First-principles data

(101) face of alpha-cristobalite SiO2 carrying 4.9 hydroxyls per square nanometre as single silanols, Si atom (in a molecule with no bond to the surface; bonded to N and 3 C) of intact adsorbed SiMe3(NEt2), adsorbed at an areal density of 0.61/nm²; PBEsol ΔSCF on r²SCAN+rVV10 geometries (remark: its lab check passed, but had no case like this); binding energy Eb of the silicon 2p3/2 level with respect to the vacuum level of the surface without adsorbates (calibrated to one measured line): 105.91 eV; Si 2p3/2 binding energy shift relative to the substrate peak: -2.49 eV